Simulation summary

When CsAlCl4 in Pnma is calculated with HSE, the calculated E_g^dir is 6.98 eV and the calculated E_g (with SOC) is 6.97 eV.

When tetragonal ScZr2Al in I4/mmm is calculated with r²SCAN, the d_NN(Sc–Al) is 3.06 Å and the closest Zr–Zr contact distance is 3.06 Å.

When rhombohedral ScNb3Fe8 in R3m is calculated with r²SCAN, the Fermi-level density of states is 0.79 per eV per atom.

When Zr3NiSi2 in Pnma is calculated with r²SCAN, the (ρλ)_max (worst transport axis) is 41.4 ×10⁻¹⁶ Ω m².

We ran r²SCAN on tetragonal Nb2Ru5GaB2 in P4/mbm and found that its imaginary part of the interband dielectric function at 0.5 eV is 37, its imaginary part of the interband dielectric function at 0.75 eV is 16, its imaginary part of the interband dielectric function at 1 eV is 15, its imaginary part of the interband dielectric function at 1.25 eV is 21, its imaginary part of the interband dielectric function at 1.5 eV is 23 and its imaginary part of the interband dielectric function at 2 eV is 30.

We ran r²SCAN on alpha′H-Ca2SiO4 in Pnma and found that its bulk modulus divided by modulus of rigidity is 2.33, its longitudinal wave speed c_L is 7.40 km s⁻¹, its S-wave velocity V_S is 3.87 km s⁻¹, its Debye velocity is 4.33 km s⁻¹, its Debye temperature T_D is 548 K and its κ_ph,min is 1.5 W/(m·K).

When tetragonal Ce2ThO6 in I4/mmm is calculated with r²SCAN, the d_NN(Ce–O) is 2.37 Å and the d_NN(Th–O) is 2.40 Å.

When recoil-free γ-ray resonance absorption by tin-119 in orthorhombic In2Sn2Bi3 in Cmmm is calculated with r2SCAN+rVV10, the isomer shift (IS) at the Sn site relative to CaSnO3 or SnO2 is 2.70 mm/s, the quadrupolar splitting for Sn is 0.26 mm/s, the principal component of the electric field gradient at the tin site is -3.14 ×10²¹ V/m² and the electric field gradient asymmetry η at the tin nucleus is 0.29.